formula  case  functional  remark  transition level above valence band of 4H-SiC (+2/+1) [eV]
regular C-C bond with added 2 H near the interface of SiO2 on the polar faces of 4H-SiC (model 4)  1.1 Å from the SiO2/4H-SiC(0001) Si-face interface (interface 1), on the 4H-SiC side  TASK  one site in one model; a metastable level in HSE06; the passivant doesn't stay bonded at the defect; its depth differs with its charge; the same calculation in HSE06 missed its lab check  0.49